Task: estimate the DFT (PBEsol) result for a neutral Pd vacancy in Ca2RhPdN (P4/mmm) (40-atom cell) (remark: doubtful: the average over energy may be far from the value at the Fermi level itself, and can even change the other way).
Answer: density of states within about 0.4 eV of the Fermi energy 0.437 states/eV per atom